DFT results

[r2SCAN meta-GGA] Ga2B3P5O20 (C2): total magnetic moment per atom = 0.00 μ_B/atom
[r²SCAN+rVV10] K2Cr(BO3)2 (R-3m): ρ = 3.31 g cm⁻³, atomisation energy per atom = 5.59 eV atom⁻¹, density of states at the Fermi level = 0.164 per eV per atom
[r²SCAN+rVV10] Sr2SiO4 (I4/mmm): E_f = -3.15 eV atom⁻¹ [experiment: Sr2SiO4 (orthorhombic, Pnma): formation enthalpy = -2305 kJ/mol (298 K)]
[r2SCAN meta-GGA] CoFeSe4 (No. 14): E_f = -0.28 eV atom⁻¹
[PBEsol+DMFT at 600 K, paramagnetic] CsCoO2 (No. 33), double counting: following, kelvin: 600: band gap of the paramagnetic state from DMFT = 2.1 eV, largest long-lived local moment along one axis in paramagnetic DMFT = 3.6 Bohr magnetons, max. local √⟨m_z²⟩ (DMFT) = 3.66 Bohr magnetons
[r²SCAN+U] HgFeF5 (No. 71): total magnetic moment per atom = 0.00 μ_B/atom
[r2SCAN meta-GGA] Ra3BaSi2O4 (No. 31): total magnetic moment per atom = 0.00 μ_B/atom
[HSE06+D3] rhombohedral BiAlO3: E_f = -2.20 eV atom⁻¹
[r²SCAN+rVV10] BaHfSe3 (Pnma), gap: G0W0, wavelength: 589, thickness: 500: calculated Kane energy at the minimum direct band gap = 0.00 eV
[r²SCAN+D4] ordered Ta0.5Nb0.5I4 (No. 9): E_f = -0.56 eV atom⁻¹
[r²SCAN+U+rVV10 fit to orders] Ca4FeO5 (No. 166), transition: Néel: mean-field Néel temperature T_N from energy mapping = 88 K, Curie-Weiss temperature from energy mapping = 87 K, magnon bandwidth W from a fit to the energies of magnetic configurations = 17 meV, magnon velocity from energy mapping = 0.4 km/s
[DFT (PBE)] Nb2FeP3 (No. 167): ρ = 6.16 g cm⁻³, energy above the convex hull of competing phases = 281 meV/atom, atomisation energy per atom = 5.51 eV atom⁻¹, density of states at the Fermi level = 0.78 per eV per atom